Simulation summary

| Formula | Space group | Functional | Result |
|---|---|---|---|
| CdGa₂P₄Sn | P4̄2m, tetragonal | r²SCAN+rVV10 | net spin moment 0.0 Bohr magnetons per atom |
| MnN₂Rb | Fd3̄m, cubic | r2SCAN | bulk modulus B0 128 GPa |
| CNNb₂ | I4₁/amd, tetragonal | r2SCAN | volume per atom 11 Å³/atom |
| Tl2GeCl6 | Fm-3m | r²SCAN+rVV10 | formation energy from the elements -1.2 eV atom⁻¹ |